DFT results

| Formula | Symmetry | Case | Theory | Remark | Result |
|---|---|---|---|---|---|
| CdHfF6 | P4/mmm | - | DFT (r2SCAN) | - | median ħω of optical transitions 12.24 eV |
| LaCN2Cl | P21/m | -2.4% biaxial strain parallel to (001) | revTPSS | - | electron effective mass m* 1.45 m_0 |
| Sc2Zn | I4/mmm | - | vdW-DF-cx | - | theoretical band gap 0.00 eV |
| PtInSi | P4/nmm | - | TM | - | density of states N(E) averaged over approximately EF ± 0.2 eV 0.315 states/eV per atom |
| YTaGa | P4/nmm | - | DFT (r2SCAN) | - | calculated density 8.628 g/cm³; mean distance to the closest neighbouring atom 2.862 angstrom; a-axis lattice constant 4.043 angstrom; c-axis lattice parameter 7.996 angstrom; average distance from the Ga site to its 9 nearest neighbors 2.935 angstrom |
| CsRb2CdF5 | Immm | -0.75% biaxial strain parallel to (100) | DFT (r2SCAN) | - | strain energy per atom 0.853 meV per atom; average in-plane stress (tensile positive) -0.609 GPa |
| Mg4CdHgTe6 | P1 | - | DFT (r2SCAN) | - | mean atomic volume 34.2 Å³/atom |
| Lu2Zr2O7 pyrochlore | - | - | MACE-MPA-0 (machine-learned potential) | - | mean atomic volume 13.0 Å³/atom |
| CuPt-ordered GaP0.5As0.5 | - | pressurized to 0.5 GPa | GLLB-SC | - | direction-averaged hole mass mh (harmonic mean) 0.181 m_0 |
| Ag3Cd2AsO6 | C2/m | - | hybrid DFT (HSE06) | - | formation energy -0.80 eV per atom |
| NiSn | C2/m | - | AM05 | - | density of states N(E) averaged over approximately EF ± 0.2 eV 0.355 states/eV per atom |
| MgCdCl2 | C2/m | - | hybrid DFT (HSE06) | doubtful: it includes the strain energy of another functional's geometry | E − E(R-3m) 0.93 meV per atom |
| Zn7S5Se2 | R-3m | pressurized to 4 GPa | MACE-MPA-0 (machine-learned potential) | - | mean atomic volume 16.5 Å³/atom |
| Nb2MoReSe8 | P3m1 | -3% biaxial strain parallel to (0001), zero out-of-plane strain | hybrid DFT (HSE06) | - | density of states N(E) averaged over approximately EF ± 0.4 eV 0.458 states/eV per atom |
| Hg3PbTe4 | P-43m | - | DFT (PBEsol) | - | shear modulus (VRH average) 4.10 GPa; Hill Young's modulus EH 11.87 GPa; elastic stiffness constant C11 43.60 GPa; elastic stiffness constant C12 33.73 GPa; elastic stiffness constant C44 3.63 GPa; Poisson's ratio (Hill) 0.447 |
| TiSn2NbSe8 | P3m1 | - | r²SCAN+D3(BJ) | - | calculated density 5.786 g/cm³; mean distance to the closest neighbouring atom 2.640 angstrom; a-axis lattice constant 3.682 angstrom; c-axis lattice parameter 24.69 angstrom; average distance from the Se site to its 3 nearest neighbors 2.641 angstrom |